DFT results

Calculations on orthorhombic NiSr2Ge3 (space group No. 69) with r²SCAN yield a volume of 23.6 Å³/atom.
Calculations on monoclinic HgCs2H2Br6 (space group No. 12) with r2SCAN+rVV10 yield a volume of 31.2 Å³/atom.
With r²SCAN, we obtain for rhombohedral Re6Sr2S11 (space group No. 167) a volume of 20.1 Å³/atom.
With r²SCAN, we obtain for rhombohedral NaNb4P6O24 (space group No. 148) a volume of 14.0 Å³/atom.